- alpha-Al2O3 [R-3c], Ta on Al's site, charge -1, spin 3/2, about C3 symmetry, nucleus: Al with 6 O at 1.81 to 1.98 Å, 3.55 Å from the atom with the most spin, mean of 3 alike: r2SCAN on HSE06 geometries (remark: the isotropic part lacks core polarization) ²⁷Al isotropic hyperfine coupling constant 8.57 MHz, b(²⁷Al) = (A∥ − A_iso)/2 0.57 MHz
- AlN, hafnium–zinc complex (Hf_Al–Zn_Al), charge -1, spin 1/2, about Cs symmetry, nucleus: Al with 4 N at 1.87 to 1.90 Å, 5.28 Å from the atom with the most spin: HSE (remark: rough, as it's sensitive to the k-mesh; the isotropic part lacks core polarization) ²⁷Al isotropic hyperfine coupling constant 20.0 MHz, b(²⁷Al) = (A∥ − A_iso)/2 0.91 MHz